DFT results

crystal & system & theory & remark & result \\
\hline
low-density non-crystalline InGaZnO$_4$ (mass density 4.75 g/cm³) & O atom (neighbours Zn at 2.00 Å (which has 4 O), Zn at 2.05 Å (4 O), In at 2.11 Å (6 O), In at 2.15 Å (5 O)), sample 6, generated by quenching, no defect introduced, smeared by 1 eV, energy axis anchored to the peak position measured for ZnO & LAK with a full core hole on r²SCAN geometries & such values missed their lab check; a learned potential made the glass & O K-edge XANES onset energy at σ = 0.25 Mb 531.73 eV; centre of gravity of the oxygen K-edge X-ray absorption spectrum over 528–548 eV 538.50 eV; position of the 1st of 3 absorption peaks at the O K edge 533.8 eV; energy position of oxygen K-edge XANES peak 2 of 3 537.5 eV; E$_{peak}$ (O K-edge absorption, peak 3 of 3) 541.1 eV \\
lithium- and phosphorus-codoped wurtzite GaN, with 4.17% and 4.17% of cation sites occupied, respectively & fully relaxed, one Ga$_{44}$Li$_2$P$_2$N$_{48}$ SQS, uniform switching through the layered hexagonal (P6_3/mmc) structure & r²SCAN+rVV10 & this method missed its lab check; real films switch at far lower fields & intrinsic E$_c$ from the steepest slope of the path (forward) 38.0 MV/cm; intrinsic coercive field for backward switching, from the steepest slope of the energy path 40.5 MV/cm \\
reaction CN* → C* + N* on Ir(211) precovered with 3.7 CHC per nm² & in-plane cell area 1.09 nm² & RPBE//rev-vdW-DF2 & the barrier may be far too high, as the path may not begin at the reactant's lowest pose; the layer rearranges into a higher form than its reference, and a lower one may exist; the search may have missed a lower arrangement of the layer & activation energy (E$_a$) relative to the adsorbed reactant state 2.17 eV; E$_a$,rev (from separately adsorbed products) 1.37 eV; change in transition-state energy from the clean surface, with both energies relative to the gas 1.25 eV \\
vapor-phase reaction of the amidinate Rh(Me-amd)(CO)$_2$ with HI yielding RhH(Me-amd)I(CO)$_2$ & Me-amd: N,N'-dimethylacetamidinate & r²SCAN-D4//ωB97X-D3(BJ) & the same calculation in ωB97M-V missed its lab check on activation energies & enthalpy of activation at 298 K (singlet pathway, from separated reactants) -12.7 kJ/mol \\